Calculated properties

| Crystal | Symmetry | Case | Method | Electron affinity χ from a semilocal functional [eV] | Ionisation potential from a semi-local functional [eV] |
|---|---|---|---|---|---|
| monoclinic Sr3As2S6 | #14 | (20-1) face | r2SCAN+rVV10 | 2.99 | 5.16 |